When Na2LiTaS4 (space group P-42m) is calculated with r²SCAN+rVV10 shifted to the HSE06 gap, the refractive index at long wavelengths is 1.76, the electronic permittivity is 3.10, the refractive index at 589 nm is 1.82, the birefringence at long wavelengths is 0.028, the birefringence at 589 nm is 0.034 and the Abbe number is 16.

When GaMoO$_{4}$ (space group No. 109) is calculated with r²SCAN+U, the electron effective mass is 3.60 electron masses.

We ran r2SCAN meta-GGA on HfPd9Sb2 (space group P4/mmm) and found that its plasma frequency is 3.06 eV, its rms Fermi velocity is 3.27 ×10⁵ m/s, its resistivity times mean free path is 18.6 ×10⁻¹⁶ Ω m², its lowest plasma frequency is 1.92 eV, its highest plasma frequency is 3.49 eV and its resistivity times mean free path along best axis is 14.5 ×10⁻¹⁶ Ω m².

We ran r²SCAN+rVV10 on Tl$_{2}$SnCl$_{2}$F$_{2}$ (space group No. 139) and found that its hole mass (in the ab plane) is 0.31 m_e.

We ran r2SCAN meta-GGA on Pb$_{2}$BiAlS$_{5}$ (space group No. 36) and found that its energy above hull is 16 meV/atom, its cohesive energy is 3.69 eV/atom, its density is 6.10 g/cm³ and its formation energy with spin-orbit coupling is -0.673 eV/atom.

When MgPd$_{5}$S (space group No. 123) is calculated with r2SCAN meta-GGA, the unscreened plasma energy of free electrons is 3.23 eV, the least unscreened plasma energy over polarisations is 3.02 eV, the lowest plasmon is 17.35 eV, the plasmonic quality −ε1/ε2 at 633 nm is 0.51, the sunlight absorbed by an opaque piece is 38 % and the daylight through a 10 nm film is 26 %.

When BaTcO$_{4}$Cl (space group No. 12) is calculated with r2SCAN meta-GGA, the quadrupole coupling size (Tc) is 8.69 MHz, the highest NQR line (Tc) is 1.43 MHz, the field gradient Vzz (Cl) is 1.28 ×10²¹ V/m², the field gradient's asymmetry (Cl) is 0.90, the quadrupole coupling size (Cl) is 2.52 MHz and the highest NQR line (Cl) is 1.42 MHz.

We ran r2SCAN meta-GGA on Y$_{3}$HfIr$_{4}$ (space group No. 123) and found that its unscreened plasma energy of free electrons is 4.18 eV, its least unscreened plasma energy over polarisations is 3.26 eV, its lowest plasmon is 13.20 eV, its plasmonic quality −ε1/ε2 at 633 nm is 0.50, its sunlight absorbed by an opaque piece is 39 % and its daylight through a 10 nm film is 41 %.

We ran r²SCAN+rVV10 on AuGa$_{2}$Se$_{4}$ (space group No. 111) and found that its states at Fermi level with spin-orbit coupling is 0.50 per eV per atom.

When Sr2Au3Sn (space group Pmm2) is calculated with r2SCAN meta-GGA, the mean Bader basin volume (Sr) is 19.0 Å³, the mean Bader basin volume (Au) is 30.0 Å³ and the mean Bader basin volume (Sn) is 29.7 Å³.

We ran r2SCAN meta-GGA on Nb$_{2}$NiCu (space group No. 123) and found that its quadrupole coupling size (Ni) is 7.41 MHz, its highest NQR line (Ni) is 3.70 MHz, its field gradient Vzz (Cu) is -1.75 ×10²¹ V/m², its field gradient's asymmetry (Cu) is 0.00, its quadrupole coupling size (Cu) is 9.33 MHz and its highest NQR line (Cu) is 4.67 MHz.

We ran r2SCAN meta-GGA on HfZrNb$_{4}$ (space group No. 216) and found that its wavelength (dip in reflectance) is 700 nm and its reflectance (dip in reflectance) is 57 %.

We ran r2SCAN meta-GGA on Eu2GaO3F (space group P4/nmm) and found that its plasma frequency is 0.90 eV, its rms Fermi velocity is 1.42 ×10⁵ m/s, its resistivity times mean free path is 188 ×10⁻¹⁶ Ω m², its lowest plasma frequency is 0.39 eV, its highest plasma frequency is 1.06 eV and its resistivity times mean free path along best axis is 139 ×10⁻¹⁶ Ω m².

We ran r2SCAN meta-GGA on Ni$_{2}$Rh$_{4}$Zn (space group No. 12) and found that its mean Bader charge (Ni) is 0.17 e, its mean Bader charge (Rh) is -0.20 e and its mean Bader charge (Zn) is 0.46 e.

We ran r²SCAN+rVV10 on La4AsN2Te2 (space group C2/m) and found that its electrons per atom (filled shells, Te 5p) is 4.6 and its band centre from the valence band top (filled shells, Te 5p) is -1.75 eV.

When Nb$_{4}$VMo$_{5}$ (space group No. 123) is calculated with r2SCAN meta-GGA, the width of hyperbolic range is 0.00 eV and the mean interband ε2 from 800 to 2500 nm is 34.